Calculated properties

Formula, System, Theory, Remark, Preferred charge state for a Fermi level at the valence band top of amorphous InGa3Zn2O8 [e], Stable charge state with the Fermi level at the conduction band minimum of a-InGa3Zn2O8 [e]
oxygen vacancy with incorporated nitrogen near the interface between amorphous HfO2 and the amorphous InGa3Zn2O8 beneath it, 0.2 Å into the amorphous HfO2 from interface 1, r²SCAN, one site in one model; shallow levels aren't counted; the passivant doesn't stay bonded at the defect; includes a wider rearrangement of the stack, 4, 3
V_O with 2 added H near the a-Al2O3/a-InGa3Zn2O8 interface, 0.7 Å into the amorphous Al2O3 from interface 1, TASK, one site in one model; shallow levels aren't counted; the passivant doesn't stay bonded at the defect; includes a wider rearrangement of the stack, 4, 0.00